{"formula": "rhombohedral Ni2Ru6Sc3Y", "sg": "R3m", "xc": "GGA-PBEsol", "formation energy [eV/atom]": -0.4}
{"formula": "monoclinic Al3GaAs2SbP", "sg": "Pm", "xc": "GGA-PBEsol", "formation energy [eV/atom]": -0.3}